Crystal; Symmetry; System; Theory; Remark; Result
non-crystalline SiO2 carrying 4.1 OH per nm² of surface; -; "Si atom (in C2H5OSi; bonded to O, and to 3 O of the surface) of the adsorbed product of the step O-H* + (O)2Si(OEt)2* → (O)3Si(OEt)* + EtOH (earlier: Si(OEt)4 binds at O-H and loses OEt as EtOH, then the grafted group loses OEt as EtOH to another O-H), coverage 0.69 per nm²"; r2SCAN+rVV10; "one small patch, and a learned potential made the glass; the surface is metastable, as it has a lower form; the product may have lower forms"; "Si-O bond distance 1.60 Å; d_min(Si_ads–O_surf) 1.64 Å; maximum bond length r_max(Si–O_surf) 1.67 Å; height h above the top non-H atom of the adsorbate-free slab -0.3 Å"
adsorbed O3 on Ru(0001) with preadsorbed CH2CHCH2 at 2.9 per nm²; -; 1.02 nm² cell; r2SCAN+rVV10//rev-vdW-DF2; "the same calculation in rev-vdW-DF2 missed its lab check on clean surfaces; a stray imaginary mode, so a lower structure may lie near; an adsorbed state may be short-lived; it may split as it lands"; energy of adsorption (negative = exothermic) -4.07 eV
β-gallium oxide; C2/m; Mo_Ga, charge 0, spin 3/2, on the Ga site with 6 O at a mean 2.00 Å, about Cs symmetry, nucleus: Ga with 4 O at 1.82 to 1.86 Å, 3.37 Å from the atom with the most spin, mean of 2 alike; DD-PBE0 on HSE06 geometries; -; "nuclear quadrupole coupling constant (NQCC) of gallium-69 14.4 MHz; N↑ − N↓ in the atom's Voronoi cell 0.005 electrons"
MoF6 on the Si-terminated (110) surface of Mo3Si precovered with 7.4 Cl/nm²; -; 1.35 nm² cell; optB88-vdW//rev-vdW-DF2; "the same calculation in rev-vdW-DF2 missed its lab check on clean surfaces; the layer rearranges into a higher form than its reference, and a lower one may exist"; "energy of adsorption (negative = exothermic) -1.04 eV; ΔE_ads relative to the clean surface (positive = weaker adsorption) 1.18 eV"
surface reaction cyclo[CH(SiI)CHCHCHCH](ads) → cyclo[CH(Si)CHCHCHCH](ads) + I(ads) on ScSi(010) with Sc/Si termination (cell with c < a < b); -; -; optB88-vdW//rev-vdW-DF2; the same calculation in rev-vdW-DF2 missed its lab check; forward activation barrier from the adsorbed reactant 0.06 eV
C; Fd-3m; Cr on C's site, charge -1, 1 unpaired electron, no free-carrier scattering; r2SCAN + T-matrix and Boltzmann transport; "this method missed its lab check on dopants that give free carriers; leaves out scattering by the defect's spin or reorientation; rough, as it's largely extrapolated to long waves; rough, as its electronic state depends on the k-points"; lattice thermal conductivity at 300 K for a defect concentration of 1 × 10²¹ cm⁻³ 181 W/mK
aqueous reaction Si(NH2)3-N(SiH3)2 + HF + H3PO4 (Si–N cleavage, silicon nitride cluster model); -; 3 further explicit waters, etchant at 1 mol/L, its parts already together, associative path; ωB97M-V/SMD//B3LYP-D4; this method missed its lab check; "electronic energy of the seventh transition state relative to the separated reactants (Si-O breaks) -135.6 kJ/mol; electronic energy of the seventh intermediate relative to the separated reactants (adduct) -144.9 kJ/mol; electronic energy of the eighth transition state relative to the separated reactants (Si-F forms) -128.8 kJ/mol; electronic energy of the eighth intermediate relative to the separated reactants (adduct) -226.1 kJ/mol; electronic energy of the ninth transition state relative to the separated reactants (H transfer) -170.2 kJ/mol; electronic energy of the ninth intermediate relative to the separated reactants (adduct) -183.8 kJ/mol"
reaction Mo(CH2CHCH2)Cp(CO)2* → Mo(cyclo[CCHCHCHCH])(CH2CHCH2)(CO)2* + H* on Mo(321) precovered with 6.6 CO per nm²; -; 1.67 nm² cell; rev-vdW-DF2; "this method missed its lab check on clean surfaces' barriers; the barrier may be far too high, as the path may not begin at the reactant's lowest pose; the barrier may be too low, as DFT didn't follow the whole path; the clean surface was searched harder than the layer"; coverage-induced shift of the transition-state energy from its clean-surface value, both relative to the gas phase 2.60 eV
diamond cubic silicon; -; F_i-C_i, net spin 1 μB at charge 0 and 0 μB at charge -1; DD-r2SCAN; such values missed their lab check; "Franck–Condon relaxation energy in charge state 0 after a vertical transition from charge state -1 0.10 eV; Huang–Rhys factor on the q = 0 potential energy surface, starting from the q = -1 structure 2.8; 1D effective phonon energy ħΩ, charge 0, 0/-1 CCD 35 meV; Franck–Condon relaxation energy in charge state -1 after a vertical transition from charge state 0 0.10 eV; Huang–Rhys factor on the q = -1 potential energy surface, starting from the q = 0 structure 2.8; 1D effective phonon energy ħΩ, charge -1, 0/-1 CCD 37 meV"
hexagonal gallium nitride; -; V_Ga-Si_Ga, net spin 1 μB at charge +1 and 2 μB at charge 0; r2SCAN; "the spin is unsure; may be a broken-symmetry spin state"; "offset ΔQ of the potential energy curve minima for charge states +1 and 0 1.36 amu^½ Å; peak atomic displacement for the +1/0 charge-state pair 0.11 Å"
In-Ga-Zn oxide (amorphous, 1:1:2 metal atomic ratio); -; "O atom (bonded to 2 Ga and 1 Zn; 2.51 Å from the defect) at interstitial H (charge -1; as H on metal; nearest metals Zn at 1.7 Å, Ga at 1.7 Å, Zn at 2.6 Å, Ga at 3.2 Å and In at 3.3 Å)"; LAK on r2SCAN geometries; "such values missed their lab check; a learned potential made the glass; usually not the lowest form at this charge; includes a lasting rearrangement of the glass"; NQCC C_Q for ¹⁷O 5.01 MHz
the reaction Ir(acac)3* → Ir(acac)2* + acac* on Ir(111) precovered with 7.4 Si per nm²; -; 1.61 nm² cell, acac: acetylacetonate; rev-vdW-DF2; "this method missed its lab check on clean surfaces' barriers; the clean surface was searched harder than the layer; DFT didn't follow the whole path; the clean surface's value is doubtful"; coverage-induced shift of the transition-state energy from its clean-surface value, both relative to the gas phase 0.09 eV
baddeleyite-type hafnium oxide; -; Sc_Hf-Nb_Hf, charge -1, spin 1/2, about C1 symmetry, nucleus: Nb with 7 O at 1.96 to 2.28 Å, part of the defect and with the most spin; HSE06; not checked against measurements; "⁹³Nb quadrupole coupling constant e²Qq/h 125 MHz; asymmetry parameter of the electric-field-gradient (EFG) tensor 0.41"
gallium interstitial in amorphous Ta2O5; -; charge +1, Fermi level at mid-gap, mean over cells' lowest sites; PBEsol on r2SCAN geometries; "not checked against measurements; a learned potential made the glass"; "solution energy with respect to elemental bulk Ga -0.50 eV; solution energy relative to a free Ga atom -3.56 eV"
oxygen vacancy with incorporated sulfur near the interface between amorphous SiO2 and the amorphous InGaZnO4 beneath it; -; 5.6 Å into the amorphous SiO2 from interface 1; HSE06; "one site in one model; shallow levels aren't counted; includes a wider rearrangement of the stack"; "lowest-formation-energy charge state with the Fermi level at the valence band edge of amorphous InGaZnO4 2 e; stable charge state at the CBM of amorphous InGaZnO4 0.00 e"
low-density a-InGaZnO4 model with ρ = 5.24 g·cm⁻³; -; "Zn atom (bonded to 5 O; 3.44 Å from the defect) at an O vacancy (charge +2; the missing O was bonded to 1 In and 2 Ga; nearest metals Ga at 2.0 Å, In at 2.6 Å, Zn at 2.8 Å, Ga at 2.8 Å and Ga at 3.2 Å)"; r2SCAN; "not checked against measurements; a learned potential made the glass; includes a lasting rearrangement of the glass; without the cell's charged background, about 0.2 eV higher per unit of positive charge; with the core hole its sign may differ"; "ΔEB(Zn 1s, initial state) with respect to the pristine-film Zn average -0.43 eV; change in the atom's initial-state Zn 1s binding energy on introducing the defect 0.00 eV"